Calculated properties

O-doped ML MoS$_{2}$, 2.9 nm⁻² of O on S sites, recoil ejection of MoO2 from the surface, outward normal recoil on the MoO$_{2}$ moiety as a whole, bridging ligands shared with neighbours included, surface coordination 4 Mo-S/4 O-Mo, Mo 1.66 Å down from the highest atom, 1.40 nm² surface cell, 0 K
functional: r2SCAN molecular dynamics
remark: not checked against measurements
outward translational energy of desorbed MoO$_{2}$ (estimated, 19.18 eV recoil): 0.21 eV
outward translational energy of desorbed MoO$_{2}$ (estimated, 24.18 eV recoil): 6.08 eV